Computed values

Q: What does r2SCAN meta-GGA give for monoclinic Al2GeO7Sr2 [P21]?
A: The mean phonon frequency (Sr) is 136 cm-1, the mean phonon frequency (Al) is 480 cm-1, the mean phonon frequency (Ge) is 302 cm-1 and the mean phonon frequency (O) is 462 cm-1.

Q: What does r²SCAN+U give for monoclinic NbO8V3 [Cm]?
A: The mean phonon frequency (Nb) is 266 cm-1, the mean phonon frequency (V) is 310 cm-1 and the mean phonon frequency (O) is 438 cm-1.

Q: What does r²SCAN+U give for MgMn2GaO6 [P1]?
A: The mean phonon frequency (Mg) is 332 cm-1, the mean phonon frequency (Mn) is 307 cm-1, the mean phonon frequency (Ga) is 229 cm-1 and the mean phonon frequency (O) is 455 cm-1.

Q: What does r2SCAN meta-GGA give for rhombohedral zinc carbodiimide (ZnCN2) [R-3m]?
A: The mean phonon frequency (Zn) is 150 cm-1, the mean phonon frequency (C) is 867 cm-1 and the mean phonon frequency (N) is 579 cm-1.

Task: estimate the r²SCAN+rVV10 result for K2AgAuTe2 [P-6m2].
Answer: mean phonon frequency 94 cm-1, Debye temperature of the mean phonon frequency 180 K, widest phonon gap 0 cm-1, zero point energy 17.4 meV/atom and isochoric specific heat at 298 K 0.230 J/(g K)

Q: What does r2SCAN meta-GGA give for hexagonal AlLa3MnS7 [P63]?
A: The mean phonon frequency (La) is 104 cm-1, the mean phonon frequency (Mn) is 142 cm-1, the mean phonon frequency (Al) is 338 cm-1 and the mean phonon frequency (S) is 226 cm-1.

Q: What does r2SCAN meta-GGA give for monoclinic FLa3O8Si2 [C2/c]?
A: The mean phonon frequency (La) is 133 cm-1, the mean phonon frequency (Si) is 594 cm-1, the mean phonon frequency (O) is 460 cm-1 and the mean phonon frequency (F) is 199 cm-1.

Q: What does r2SCAN meta-GGA give for LaC6N9 [Cmcm]?
A: The mean phonon frequency (La) is 124 cm-1, the mean phonon frequency (C) is 843 cm-1 and the mean phonon frequency (N) is 583 cm-1.